Q: What does r2SCAN meta-GGA give for monoclinic Ga4N3As (Pm)?
A: The lattice parameter a is 5.537 Å, the lattice parameter b is 3.370 Å and the cell length c is 5.910 Å.

Task: estimate the HSE06 hybrid DFT result for Se on the Ge site (Se_Ge) in tetragonal germanium oxide (25% Se).
Answer: lattice parameter a 4.487 Å, cell length c 2.936 Å, ⟨d⟩ from the doped site to its 6 NNs 1.994 Å and per-atom volume change ΔV/V_0 6.273 %

Task: estimate the HSE06 hybrid DFT result for Pd on the Zn site (Pd_Zn) in ilmenite-type zinc metatitanate (R-3) (1 in 8).
Answer: lattice parameter a 5.081 Å, cell length c 14.00 Å, ⟨d⟩ from the doped site to its 6 NNs 2.194 Å and per-atom volume change ΔV/V_0 1.175 %

Task: estimate the r2SCAN meta-GGA result for S on the F site (S_F) in cubic lutetium trifluoride (Pm-3m) (1 in 24).
Answer: lattice parameter a 4.240 Å, ⟨d⟩ from the doped site to its 2 NNs 2.673 Å and per-atom volume change ΔV/V_0 -1.856 %

Q: What does r2SCAN meta-GGA give for monoclinic CoCr2Te4 (C2/m)?
A: The lattice parameter a is 13.54 Å, the lattice parameter b is 4.031 Å, the cell length c is 6.896 Å, the volumetric mass density is 6.888 g/cc, the ⟨d_NN⟩ is 2.713 Å and the lattice angle β of the conventional cell is 120.4 deg.

Q: What does r2SCAN meta-GGA give for Ga on the Mg site (Ga_Mg) in rhombohedral MgHgZn3Te5 (R3m) (1 in 4)?
A: The lattice parameter a is 4.436 Å, the cell length c is 54.59 Å, the ⟨d⟩ from the doped site to its 4 NNs is 2.745 Å and the per-atom volume change ΔV/V_0 is 0.270 %.

Q: What does r2SCAN meta-GGA give for Rb on the Ba site (Rb_Ba) in tetragonal BaAg2Sn2 (I4/mmm) (1 in 5)?
A: The lattice parameter a is 4.859 Å, the cell length c is 11.50 Å, the ⟨d⟩ from the doped site to its 16 NNs is 3.755 Å and the per-atom volume change ΔV/V_0 is 0.330 %.

Task: estimate the r2SCAN meta-GGA result for Ga on the Zn site (Ga_Zn) (site 4 of 5) in orthorhombic ordered ZnS0.625Se0.375 (Pmm2) (1 in 16).
Answer: lattice parameter a 3.912 Å, lattice parameter b 15.61 Å, cell length c 5.507 Å, ⟨d⟩ from the doped site to its 4 NNs 2.466 Å and per-atom volume change ΔV/V_0 1.507 %

Task: estimate the r2SCAN meta-GGA result for Al substituting for Zn in Y2Rh2Zn (Immm) (16.7% Al).
Answer: lattice parameter a 4.098 Å, lattice parameter b 5.863 Å, cell length c 8.260 Å, ⟨d⟩ from the doped site to its 4 NNs 2.512 Å and per-atom volume change ΔV/V_0 0.293 %

Q: What does GGA-PBEsol give for Pb on the Sb site (Pb_Sb) in rhombohedral americium antimonide (R-3m) (1 in 14)?
A: The lattice parameter a is 4.404 Å, the cell length c is 10.81 Å, the ⟨d⟩ from the doped site to its 6 NNs is 3.192 Å and the per-atom volume change ΔV/V_0 is 0.573 %.

Q: What does r2SCAN meta-GGA give for monoclinic Pd2Au (C2/c)?
A: The lattice parameter a is 8.368 Å, the lattice parameter b is 4.880 Å, the cell length c is 5.462 Å, the volumetric mass density is 14.27 g/cc, the ⟨d_NN⟩ is 2.778 Å and the lattice angle β of the conventional cell is 121.2 deg.

Q: What does GGA-PBEsol give for Sb on the Zn site (Sb_Zn) in 2H-zinc(II) sulfide (12.5% Sb)?
A: The lattice parameter a is 3.781 Å, the cell length c is 6.411 Å, the ⟨d⟩ from the doped site to its 4 NNs is 2.685 Å and the per-atom volume change ΔV/V_0 is 4.177 %.

Q: What does HSE06 hybrid DFT give for monoclinic SrFeO2Cl (C2/m) (remark: not the ground state)?
A: The lattice parameter a is 10.09 Å, the lattice parameter b is 3.923 Å, the cell length c is 9.423 Å, the volumetric mass density is 3.859 g/cc, the ⟨d_NN⟩ is 2.226 Å and the lattice angle β of the conventional cell is 103.2 deg.

Task: estimate the r2SCAN meta-GGA result for Ga on the Cd site (Ga_Cd) in rhombohedral CdHg3STe3 (R3m) (1 in 4).
Answer: lattice parameter a 9.066 Å, cell length c 11.05 Å, ⟨d⟩ from the doped site to its 4 NNs 2.586 Å and per-atom volume change ΔV/V_0 -0.287 %

Q: What does r2SCAN meta-GGA give for B on the C site (B_C) (next to 3 Hf and 3 Ti) in trigonal Hf3TiC2S2 (P3m1) (1 in 8)?
A: The lattice parameter a is 3.352 Å, the cell length c is 11.84 Å, the ⟨d⟩ from the doped site to its 6 NNs is 2.278 Å and the per-atom volume change ΔV/V_0 is 0.660 %.

Task: estimate the r2SCAN meta-GGA result for Br on the Te site (Br_Te) (6-fold site) in pilsenite (Bi4Te3) (R-3m) (1 in 12).
Answer: lattice parameter a 4.491 Å, cell length c 43.23 Å, ⟨d⟩ from the doped site to its 6 NNs 3.326 Å and per-atom volume change ΔV/V_0 0.015 %

Task: estimate the r2SCAN meta-GGA result for Pd on the Ru site (Pd_Ru) (site 7 of 9) in trigonal Ru9Ir7 (P3m1) (3.7% Pd).
Answer: lattice parameter a 2.716 Å, cell length c 34.67 Å, ⟨d⟩ from the doped site to its 12 NNs 2.705 Å and per-atom volume change ΔV/V_0 0.187 %

Task: estimate the r2SCAN meta-GGA result for monoclinic In7GaAs7Sb (Cm).
Answer: lattice parameter a 12.20 Å, lattice parameter b 8.639 Å and cell length c 8.654 Å

Q: What does r2SCAN meta-GGA give for tetragonal Cr2Rh3 (I4/mmm)?
A: The lattice parameter a is 2.650 Å, the cell length c is 18.27 Å, the volumetric mass density is 10.68 g/cc, the ⟨d_NN⟩ is 2.550 Å and the smallest interatomic separation is 2.534 Å.

Q: What does r2SCAN meta-GGA give for cubic Sr6Mg2N (Fm-3m)?
A: The lattice parameter a is 11.09 Å.

Q: What does r2SCAN meta-GGA give for rhombohedral Ba3MgY3Se8 (R-3m)?
A: The lattice parameter a is 8.383 Å and the cell length c is 22.39 Å.

Task: estimate the r2SCAN meta-GGA result for Si on the As site (Si_As) in tetragonal Ca4AsS2Cl (I4/mmm) (1 in 4).
Answer: lattice parameter a 5.788 Å, cell length c 11.67 Å, ⟨d⟩ from the doped site to its 6 NNs 2.887 Å and per-atom volume change ΔV/V_0 0.317 %

Task: estimate the r2SCAN meta-GGA result for Pt on the Ge site (Pt_Ge) in stannite Cu2HgGeS4 (1 in 4).
Answer: lattice parameter a 5.453 Å, cell length c 10.70 Å, ⟨d⟩ from the doped site to its 4 NNs 2.308 Å and per-atom volume change ΔV/V_0 -0.047 %

Q: What does r2SCAN meta-GGA give for Sb on the Cd site (Sb_Cd) (site 1 of 2) in monoclinic Cd2Zn5S7 (Cm) (1 in 4)?
A: The lattice parameter a is 13.07 Å, the lattice parameter b is 3.869 Å, the cell length c is 11.89 Å, the ⟨d⟩ from the doped site to its 4 NNs is 2.767 Å and the per-atom volume change ΔV/V_0 is 1.501 %.

Q: What does r2SCAN meta-GGA give for RbCl3 (P-1)?
A: The lattice parameter a is 6.174 Å, the lattice parameter b is 6.956 Å, the cell length c is 8.183 Å, the volumetric mass density is 2.012 g/cc, the ⟨d_NN⟩ is 2.552 Å and the smallest interatomic separation is 2.267 Å.

Task: estimate the r2SCAN meta-GGA result for Ir2CuZn3 (P2/m).
Answer: lattice parameter a 4.125 Å, lattice parameter b 3.100 Å, cell length c 6.552 Å, volumetric mass density 13.45 g/cc, ⟨d_NN⟩ 2.553 Å and avg. distance from Cu to its 14 NNs 2.743 Å

Task: estimate the r2SCAN meta-GGA result for Sb substituting for Hg in LiHg2TlS4 (I-42m) (1 in 8).
Answer: lattice parameter a 5.863 Å, cell length c 11.85 Å, ⟨d⟩ from the doped site to its 4 NNs 2.654 Å and per-atom volume change ΔV/V_0 2.307 %

Task: estimate the r2SCAN meta-GGA result for Si on the Ga site (Si_Ga) (site 2 of 6) in trigonal Ga6As5Sb (P3m1) (1 in 18).
Answer: lattice parameter a 4.086 Å, cell length c 19.79 Å, ⟨d⟩ from the doped site to its 4 NNs 2.434 Å and per-atom volume change ΔV/V_0 0.546 %

Task: estimate the r2SCAN meta-GGA result for monoclinic Si7C (Pm).
Answer: lattice parameter a 6.038 Å, lattice parameter b 3.623 Å, cell length c 6.337 Å and lattice angle β of the conventional cell 90.41 deg

Task: estimate the r2SCAN meta-GGA result for Mo substituting for Mg (11-fold site) in Mg9Si5 (P63/m) (1 in 18).
Answer: lattice parameter a 7.125 Å, cell length c 12.05 Å, ⟨d⟩ from the doped site to its 11 NNs 2.943 Å and per-atom volume change ΔV/V_0 -2.944 %

Task: estimate the r2SCAN meta-GGA result for α-copper(II) pyroarsenate (remark: not the ground state).
Answer: lattice parameter a 7.347 Å, lattice parameter b 8.217 Å and cell length c 9.838 Å

Task: estimate the r2SCAN meta-GGA result for orthorhombic MnFe2PtNi2 (Pmmm).
Answer: lattice parameter a 2.677 Å, lattice parameter b 3.507 Å and cell length c 7.938 Å